Computed values

According to r2SCAN+rVV10, one H2 molecule in MgAl2O4 (amorphous) (at one cell's bottleneck, in a ring of 3 Al, 1 Mg and 4 O atoms, centred 1.68 Å from the nearest atom of the undisturbed glass, closest contact H to Al 1.89 Å) (remark: a learned potential made the glass) has a jump length across the barrier of 3.9 Å, a largest net host-atom displacement for the hop across the barrier of 0.1 Å, a barrier height of that single hop above the higher of its two minima, at coarser numerical settings of 0.88 eV and a migration energy Em for that individual jump from its deeper side, computed with coarser settings of 1.69 eV.

At the ωB97X-D3(BJ) level, the reactant complex of the gas-phase reaction Ru(C2H5)Cp(CO)2 + SiF(OH)(OSiH3)2 → Ru(OSiF(OSiH3)2)Cp(CO)2 + C2H6 (singlet; second reactant: a molecular model of a silanol beside a fluoride; surface modeled: silica) shows an entropy relative to the separated reactants at 298 K and 1 bar of -201.2 J/(mol K) and a sum of Hirshfeld atomic charges Σq over the fragment from reactant 1 of 0.12 e.

At the HSE level, a Ge substitutional next to a S substitutional (Ge_Si–S_Si) in c-Si (charge +1, spin 1/2, about C3v symmetry, nucleus: Si with 4 Si at 2.35 to 2.36 Å, 3.65 Å from the atom with the most spin, mean of 3 alike) (remark: the isotropic part lacks core polarization) shows an isotropic HFCC of ²⁹Si of -25.9 MHz and an axial spin-dipolar term b of the ²⁹Si A-tensor (A∥ = a_iso + 2b) of -1.76 MHz.

At the PBEsol at r2SCAN's lattice level, a F substitutional on O next to a P substitutional on Si (F_O–P_Si) in HfO4Si (I41/amd) (charge -4, C1 symmetry, local vibrational mode: the highest of 3, mainly a stretch of O-P, in a phonon gap) (remark: its lab check passed, but had no case like this) shows a harm. freq. of 764 cm-1.

At the LDA level, oxygen-deficient antipolar Pbca HfO2 with cation fractions of 6.25% Al and 6.25% Gd compensated by vacancies at 3.12% of the oxygen positions (zero pressure, one Hf28Al2Gd2O62 SQS) (remark: not checked against measurements) shows a shortest cell edge in the pseudocubic setting of 4.977 Å, a bpc (apc ≤ bpc ≤ cpc) of 5.011 Å and a longest edge of the pseudocubic cell of 5.150 Å.

According to DD-PBE0 on HSE06 geometries, a Ga substitutional on Al next to the O vacancy (Ga_Al–V_O) in α-Al2O3 (charge -1, spin 1/2, about C1 symmetry, nucleus: O with 4 Al at 1.83 to 2.00 Å, 2.9 Å from the atom with the most spin) has a ¹⁷O isotropic hyperfine coupling constant of -38.4 MHz, an anisotropic part b of the ¹⁷O hyperfine interaction (A∥ = a_iso + 2b) of -4.08 MHz, an electric quadrupole interaction constant eQV_zz/h of O-17 of 2.27 MHz and a net unpaired spin inside the atomic Voronoi polyhedron of 0.032 electrons.

At the r2SCAN molecular dynamics level, one impact of a neutral 25 eV Br atom on fluorinated (-111) facet of m-HfO2 carrying 18.3 F per nm² (normal incidence, impact parameters 1.14 Å to F (1.0 Å above the surface) and 1.30 Å to Hf (0.5 Å below), slab at 0 K, depth measured from the topmost host atom, positive inward) (remark: one trajectory, not a mean) shows a depth of the incident particle at 52.5 fs of -0.75 Å, a depth of the incident particle at 60.7 fs of -0.53 Å, a depth of the incident particle at 120.3 fs of -0.76 Å, a depth of the incident particle at 182.3 fs of -1.99 Å, a depth of the incident particle at 215.3 fs of -2.61 Å and a depth of the incident particle at 281.3 fs of -3.89 Å.

At the rev-vdW-DF2//r2SCAN+rVV10 level, the reaction Y* + 3 F* + HBr(g) → Y vacancy + YF2Br(g) + HF(g) at a top Y atom (originally bonded to 8 F) on (010) YF3 (A = 1.66 nm² per surface cell) (remark: r2SCAN+rVV10 missed its lab check on which materials etch) shows an overall reaction energy per atom removed of 5.63 eV.